trigonal GeSi2 in P-3m1, trigonal, -2.4% (0001) biaxial strain / Tersoff (force field) / V/N: 20.1 Å3/atom
W3MoCu2Co10 in P4/mmm / DFT-r2SCAN / a-axis length: 5.183 Å / unit cell dimension c: 6.926 Å / ρ: 12.17 g/cc / ⟨dNN⟩: 2.516 Å / minimum distance from Co to its nearest neighbors: 2.512 Å / maximum distance from Co to its first-shell neighbors: 2.593 Å
orthorhombic Y2FeC in Immm, orthorhombic, collinear AFM, moments changing sign from one (001) plane to the next / DFT (LDA) / net spin moment: 0.00 Bohr magnetons per atom
Sc3RuIr2Al3 in P-62m / LAK / calculated VBM–CBM gap: 0.00 eV